Pt6GaSn (P4/mmm, #123)
functional: r2SCAN
distance between the nearest platinum and gallium atoms: 2.76 Å
distance between nearest platinum atoms: 2.76 Å
distance between the nearest platinum and tin atoms: 2.81 Å

K2Li2ZrO4 (C2/m)
functional: r2SCAN
Vzz at the K nucleus: -2.28 ×10²¹ V/m²
EFG asymmetry (K): 0.12
magnitude of CQ(K): 3.32 MHz
highest K NQR frequency: 1.66 MHz
Vzz at the Li nucleus: 0.09 ×10²¹ V/m²
EFG asymmetry (Li): 0.86

LuVO3 (Pnma)
functional: r²SCAN+U
elastic stiffness C11: 368 GPa
elastic stiffness C12: 151 GPa
elastic stiffness C13: 158 GPa
elastic stiffness C22: 311 GPa
elastic stiffness C23: 122 GPa
elastic stiffness C33: 309 GPa

K2YPuO4 (P2/m, #10)
functional: r2SCAN
distance between the nearest yttrium and oxygen atoms: 2.31 Å
distance between the nearest plutonium and oxygen atoms: 2.37 Å
distance between the nearest potassium and oxygen atoms: 2.78 Å

CsRbGeOSeS (C2/m, #12)
functional: r²SCAN+rVV10
hole effective mass along [010]: 3.4 m0
hole effective mass at 7° from the c axis: 4.9 m0
hole effective mass mh* at 7° from the (100) normal: 10 m0

CsLaFeZr6Cl18 (P-31c)
functional: r²SCAN with spin–orbit coupling
VB spin splitting: 0.00 meV
spin-splitting parameter α of the valence band: 0.00 eV Å
magnitude of the conduction-band spin splitting: 0.00 meV
conduction-band spin-splitting coefficient α: 0.00 eV Å

RbSrH2F (P4/mmm, #123)
functional: r²SCAN with spin–orbit coupling
VB spin splitting: 0.00 meV
spin-splitting parameter α of the valence band: 0.00 eV Å
magnitude of the conduction-band spin splitting: 0.00 meV
conduction-band spin-splitting coefficient α: 0.00 eV Å

Y4MgZn2Al (R-3m)
functional: r2SCAN
mean Bader charge on yttrium atoms: 1.35 e
mean Bader charge on magnesium atoms: 0.08 e
mean Bader charge on zinc atoms: -1.81 e
mean Bader charge on aluminum atoms: -1.87 e